Simulation summary

NbMo (space group Cmmm), (100) facet, 6.5 Å film by PET-OMAD-S (machine-learned potential) => surface energy 3.14 J/m2
krutaite (copper diselenide), (001) facet, 12.0 Å film by GGA-PBE (remark: doubtful: it includes the strain energy of another functional's geometry) => surface energy 0.12 J/m2
In2Al3P4As (space group Imm2), (100) facet, 4.0 Å film by GGA-PBE (remark: doubtful: it includes the strain energy of another functional's geometry) => surface energy 0.59 J/m2
ThFe2CSi (space group Cmcm), (100) facet, 7.7 Å film by GGA-PBEsol => surface energy 2.53 J/m2
FeB-type hafnium monosilicide, (010) facet, 7.5 Å film by PET-OMAD-S (machine-learned potential) => surface energy 2.02 J/m2
RhCo4Ni2 (space group R3m), (11-20) facet, 3.8 Å film by GGA-PBE => surface energy 2.27 J/m2
HfTiSe4 (space group I41/amd), (110) facet, 9.3 Å film by GGA-PBEsol => surface energy 0.25 J/m2
ZrTiGe2 (space group Amm2), (010) facet, 7.7 Å film by GGA-PBEsol (remark: doubtful: it includes the strain energy of another functional's geometry) => surface energy 1.75 J/m2
rock-salt titanium mononitride, (110) facet, 4.5 Å film by GGA-PBEsol (remark: doubtful: it includes the strain energy of another functional's geometry) => surface energy 3.13 J/m2
VCoSi (space group F-43m), (110) facet, 3.8 Å film by GGA-PBE => surface energy 2.54 J/m2
HfTiGeSi3 (space group C2), (100) facet, 6.4 Å film by GGA-PBE (remark: doubtful: it includes the strain energy of another functional's geometry) => surface energy 1.66 J/m2
L11 PtPd, (11-20) facet, 5.6 Å film by DFT-LDA (remark: doubtful: it includes the strain energy of another functional's geometry) => surface energy 2.61 J/m2
sinoite (disilicon dinitride oxide), (010) facet, 8.3 Å film by GGA-PBE => surface energy 1.99 J/m2
Mn2ZnS3 (space group Immm), (001) facet, 5.3 Å film by GGA-PBEsol (remark: not the ground state) => surface energy 1.01 J/m2
double perovskite Ba2CaMoO6, (110) facet, 11.8 Å film by GGA-PBE (remark: doubtful: it includes the strain energy of another functional's geometry) => surface energy 0.81 J/m2
Zn2SeTe (space group R3m), (11-20) facet, 6.2 Å film by PET-OMat-S+D3(BJ) (machine-learned potential) => surface energy 0.48 J/m2